DFT results

formula  space group  system  functional  remark  result
rocksalt lanthanum monoantimonide  Fm-3m, #225  r2SCAN structure  HSE06 + Boltzmann transport with a constant mean free path  the same calculation in r2SCAN missed its lab check; without dispersion, so weakly bound layers or chains may lie too far apart; its Fermi surface is small, so slight doping could change this greatly  Hall carrier concentration n_H at 295 K (from the magnitude of the mean R_H) 0.130 ×10²² cm⁻³; μ_H/λ at 295 K (mean free path λ in nm) 2.40 cm²/Vs
Ta2Be17  R-3m, #166  r2SCAN structure  HSE06 + Boltzmann transport with a constant mean free path  the same calculation in r2SCAN missed its lab check  Hall carrier concentration n_H at 295 K (from the magnitude of the mean R_H) 2.12 ×10²² cm⁻³; μ_H/λ at 295 K (mean free path λ in nm) 1.89 cm²/Vs
Lu3Cu4Ge4  Immm, #71  r2SCAN structure, axes a < b < c  r2SCAN + Boltzmann transport with a constant mean free path  this method missed its lab check; so anisotropic that a polycrystal's value can lie far from the mean  Hall carrier concentration n_H at 295 K (from the magnitude of the mean R_H) 0.923 ×10²² cm⁻³; μ_H/λ at 295 K (mean free path λ in nm) 2.27 cm²/Vs
CsCl-type ZrRu  -  r2SCAN structure  HSE06 + Boltzmann transport with a constant mean free path  the same calculation in r2SCAN missed its lab check  Hall carrier concentration n_H at 295 K (from the magnitude of the mean R_H) 2.07 ×10²² cm⁻³; μ_H/λ at 295 K (mean free path λ in nm) 1.54 cm²/Vs
Ni13Ga9  C2/m  r2SCAN structure, axes b < c < a  r2SCAN+SOC + Boltzmann transport with a constant mean free path  the same calculation in r2SCAN missed its lab check  Hall carrier concentration n_H at 295 K (from the magnitude of the mean R_H) 13.2 ×10²² cm⁻³; μ_H/λ at 295 K (mean free path λ in nm) 0.279 cm²/Vs
YIrSn  Pnma, #62  r2SCAN structure, axes b < a < c  LAK + Boltzmann transport with a constant mean free path  the same calculation in r2SCAN missed its lab check; so anisotropic that a polycrystal's value can lie far from the mean  Hall carrier concentration n_H at 295 K (from the magnitude of the mean R_H) 6.43 ×10²² cm⁻³; μ_H/λ at 295 K (mean free path λ in nm) 0.546 cm²/Vs
Zr3Te  I-4, #82  r2SCAN structure  LAK + Boltzmann transport with a constant mean free path  the same calculation in r2SCAN missed its lab check  Hall carrier concentration n_H at 295 K (from the magnitude of the mean R_H) 4.00 ×10²² cm⁻³; μ_H/λ at 295 K (mean free path λ in nm) 0.352 cm²/Vs
B1 tantalum monocarbide  -  r2SCAN structure  PBEsol + Boltzmann transport with a constant mean free path  the same calculation in r2SCAN missed its lab check  Hall carrier concentration n_H at 295 K (from the magnitude of the mean R_H) 6.64 ×10²² cm⁻³; μ_H/λ at 295 K (mean free path λ in nm) 1.34 cm²/Vs
Ti6O  P-31c, #163  r2SCAN structure  HSE06 + Boltzmann transport with a constant mean free path  the same calculation in r2SCAN missed its lab check  Hall carrier concentration n_H at 295 K (from the magnitude of the mean R_H) 2.24 ×10²² cm⁻³; μ_H/λ at 295 K (mean free path λ in nm) 1.11 cm²/Vs
CrB-type YGe  -  r2SCAN structure, axes c < a < b  HSE06 + Boltzmann transport with a constant mean free path  the same calculation in r2SCAN missed its lab check; so anisotropic that a polycrystal's value can lie far from the mean  Hall carrier concentration n_H at 295 K (from the magnitude of the mean R_H) 2.37 ×10²² cm⁻³; μ_H/λ at 295 K (mean free path λ in nm) 1.43 cm²/Vs
ScPtIn  P-62m, #189  r2SCAN structure  r2SCAN + Boltzmann transport with a constant mean free path  this method missed its lab check; so anisotropic that a polycrystal's value can lie far from the mean  Hall carrier concentration n_H at 295 K (from the magnitude of the mean R_H) 1.40 ×10²² cm⁻³; μ_H/λ at 295 K (mean free path λ in nm) 2.96 cm²/Vs
LuRu3B2  P6/mmm, #191  r2SCAN structure  PBEsol + Boltzmann transport with a constant mean free path  the same calculation in r2SCAN missed its lab check  Hall carrier concentration n_H at 295 K (from the magnitude of the mean R_H) 8.88 ×10²² cm⁻³; μ_H/λ at 295 K (mean free path λ in nm) 0.620 cm²/Vs
Ca3Ga5  Cmcm  r2SCAN structure, axes a < b < c  PBEsol + Boltzmann transport with a constant mean free path  the same calculation in r2SCAN missed its lab check; so anisotropic that a polycrystal's value can lie far from the mean  Hall carrier concentration n_H at 295 K (from the magnitude of the mean R_H) 1.10 ×10²² cm⁻³; μ_H/λ at 295 K (mean free path λ in nm) 1.84 cm²/Vs
alpha-MoSi2  I4/mmm  r2SCAN structure  r2SCAN + Boltzmann transport with a constant mean free path  this method missed its lab check; the bands' parts of the mean Hall coefficient nearly cancel, so unequal scattering could change even its sign  Hall carrier concentration n_H at 295 K (from the magnitude of the mean R_H) 1.18 ×10²² cm⁻³; μ_H/λ at 295 K (mean free path λ in nm) 0.902 cm²/Vs
LaPt2Ge2  P4/nmm, #129  r2SCAN structure  r2SCAN + Boltzmann transport with a constant mean free path  this method missed its lab check; the bands' parts of the mean Hall coefficient nearly cancel, so unequal scattering could change even its sign; so anisotropic that a polycrystal's value can lie far from the mean  Hall carrier concentration n_H at 295 K (from the magnitude of the mean R_H) 11.0 ×10²² cm⁻³; μ_H/λ at 295 K (mean free path λ in nm) 0.412 cm²/Vs
YRh4B4  P42/nmc  r2SCAN structure  r2SCAN + Boltzmann transport with a constant mean free path  this method missed its lab check  Hall carrier concentration n_H at 295 K (from the magnitude of the mean R_H) 4.93 ×10²² cm⁻³; μ_H/λ at 295 K (mean free path λ in nm) 0.933 cm²/Vs
SrSnP  P4/nmm  r2SCAN structure  LAK + Boltzmann transport with a constant mean free path  the same calculation in r2SCAN missed its lab check; without dispersion, so weakly bound layers or chains may lie too far apart; so anisotropic that a polycrystal's value can lie far from the mean  Hall carrier concentration n_H at 295 K (from the magnitude of the mean R_H) 8.90 ×10²² cm⁻³; μ_H/λ at 295 K (mean free path λ in nm) 0.262 cm²/Vs
half-Heusler MgCuSb  F-43m, #216  r2SCAN structure  r2SCAN + Boltzmann transport with a constant mean free path  this method missed its lab check; the bands' parts of the mean Hall coefficient nearly cancel, so unequal scattering could change even its sign  Hall carrier concentration n_H at 295 K (from the magnitude of the mean R_H) 1.45 ×10²² cm⁻³; μ_H/λ at 295 K (mean free path λ in nm) 0.706 cm²/Vs
Zr5AlPb3  P6_3/mcm, #193  r2SCAN structure  LAK + Boltzmann transport with a constant mean free path  the same calculation in r2SCAN missed its lab check; the mean Hall coefficient's sign depends on the scattering that is assumed; so anisotropic that a polycrystal's value can lie far from the mean  Hall carrier concentration n_H at 295 K (from the magnitude of the mean R_H) 5.47 ×10²² cm⁻³; μ_H/λ at 295 K (mean free path λ in nm) 0.494 cm²/Vs
Rh2P  Fm-3m  r2SCAN structure  PBEsol + Boltzmann transport with a constant mean free path  the same calculation in r2SCAN missed its lab check  Hall carrier concentration n_H at 295 K (from the magnitude of the mean R_H) 2.55 ×10²² cm⁻³; μ_H/λ at 295 K (mean free path λ in nm) 2.55 cm²/Vs
Zr2Al3  Fdd2  r2SCAN structure, axes c < a < b  PBEsol + Boltzmann transport with a constant mean free path  the same calculation in r2SCAN missed its lab check; so anisotropic that a polycrystal's value can lie far from the mean  Hall carrier concentration n_H at 295 K (from the magnitude of the mean R_H) 1.29 ×10²² cm⁻³; μ_H/λ at 295 K (mean free path λ in nm) 2.44 cm²/Vs
Hf3Sb  I-4, #82  r2SCAN structure  HSE06 + Boltzmann transport with a constant mean free path  the same calculation in r2SCAN missed its lab check; so anisotropic that a polycrystal's value can lie far from the mean  Hall carrier concentration n_H at 295 K (from the magnitude of the mean R_H) 0.524 ×10²² cm⁻³; μ_H/λ at 295 K (mean free path λ in nm) 2.54 cm²/Vs
filled β-Mn-type Mo3Ni2N  -  r2SCAN structure  r2SCAN + Boltzmann transport with a constant mean free path  this method missed its lab check; may not be converged; the bands' parts of the mean Hall coefficient nearly cancel, so unequal scattering could change even its sign  Hall carrier concentration n_H at 295 K (from the magnitude of the mean R_H) 5.40 ×10²² cm⁻³; μ_H/λ at 295 K (mean free path λ in nm) 0.284 cm²/Vs
half-Heusler MgCuBi  F-43m, #216  r2SCAN structure  r2SCAN + Boltzmann transport with a constant mean free path  this method missed its lab check; the bands' parts of the mean Hall coefficient nearly cancel, so unequal scattering could change even its sign  Hall carrier concentration n_H at 295 K (from the magnitude of the mean R_H) 4.09 ×10²² cm⁻³; μ_H/λ at 295 K (mean free path λ in nm) 0.432 cm²/Vs
vulcanite CuTe  Pmmn  r2SCAN structure, axes a < b < c  PBEsol + Boltzmann transport with a constant mean free path  the same calculation in r2SCAN missed its lab check; without dispersion, so weakly bound layers or chains may lie too far apart; the lattice has imaginary phonons at 295 K in one or more functionals; so anisotropic that a polycrystal's value can lie far from the mean; numerically unsure, as it hardly conducts in one direction  Hall carrier concentration n_H at 295 K (from the magnitude of the mean R_H) 3.76 ×10²² cm⁻³
C15 LaOs2  Fd-3m, #227  r2SCAN structure  PBEsol + Boltzmann transport with a constant mean free path  the same calculation in r2SCAN missed its lab check  Hall carrier concentration n_H at 295 K (from the magnitude of the mean R_H) 2.37 ×10²² cm⁻³; μ_H/λ at 295 K (mean free path λ in nm) 2.45 cm²/Vs
rock-salt LuS  Fm-3m  r2SCAN structure  HSE06 + Boltzmann transport with a constant mean free path  the same calculation in r2SCAN missed its lab check  Hall carrier concentration n_H at 295 K (from the magnitude of the mean R_H) 3.29 ×10²² cm⁻³; μ_H/λ at 295 K (mean free path λ in nm) 2.02 cm²/Vs
211 MAX phase vanadium aluminium carbide  -  r2SCAN structure  PBEsol + Boltzmann transport with a constant mean free path  the same calculation in r2SCAN missed its lab check; so anisotropic that a polycrystal's value can lie far from the mean  Hall carrier concentration n_H at 295 K (from the magnitude of the mean R_H) 35.5 ×10²² cm⁻³; μ_H/λ at 295 K (mean free path λ in nm) 0.147 cm²/Vs
Ca7Ni4Sn13  P4/m, #83  r2SCAN structure  r2SCAN+SOC + Boltzmann transport with a constant mean free path  the same calculation in r2SCAN missed its lab check; so anisotropic that a polycrystal's value can lie far from the mean  Hall carrier concentration n_H at 295 K (from the magnitude of the mean R_H) 0.513 ×10²² cm⁻³; μ_H/λ at 295 K (mean free path λ in nm) 4.00 cm²/Vs
o-zirconium ruthenium phosphide  -  r2SCAN structure, axes b < a < c  LAK + Boltzmann transport with a constant mean free path  the same calculation in r2SCAN missed its lab check  Hall carrier concentration n_H at 295 K (from the magnitude of the mean R_H) 29.0 ×10²² cm⁻³; μ_H/λ at 295 K (mean free path λ in nm) 0.123 cm²/Vs
PtTe  R-3m, #166  r2SCAN structure  r2SCAN+SOC + Boltzmann transport with a constant mean free path  the same calculation in r2SCAN missed its lab check; without dispersion, so weakly bound layers or chains may lie too far apart  Hall carrier concentration n_H at 295 K (from the magnitude of the mean R_H) 3.67 ×10²² cm⁻³; μ_H/λ at 295 K (mean free path λ in nm) 1.32 cm²/Vs
Mg2Ir5GeB2  P4/mbm  r2SCAN structure  r2SCAN+SOC + Boltzmann transport with a constant mean free path  the same calculation in r2SCAN missed its lab check; so anisotropic that a polycrystal's value can lie far from the mean  Hall carrier concentration n_H at 295 K (from the magnitude of the mean R_H) 3.23 ×10²² cm⁻³; μ_H/λ at 295 K (mean free path λ in nm) 0.656 cm²/Vs